DFT results

| Compound | Symmetry | Method | Density of states within about 0.4 eV of the Fermi level [states/eV per atom] |
|---|---|---|---|
| NbReMo2Se8 | Pmm2 | DFT-r2SCAN | 0.403 |
| Pt₂Ni₄AlGe₅ | #139 | DFT-HSE06 | 0.297 |
| BaCaSn | #2 | r2SCAN+SOC | 0.754 |
| D022 VAl₃ | - | PBEsol+SOC | 0.291 |